Computed values

| Crystal | Symmetry | Method | Theoretical direct gap Eg,dir [eV] | Directional harmonic mean hole mass ⟨1/mh*⟩⁻¹ [m_e] |
|---|---|---|---|---|
| In2Cu2SeSTe2 | C2, No. 5 | HISS | 1.360 | 0.256 |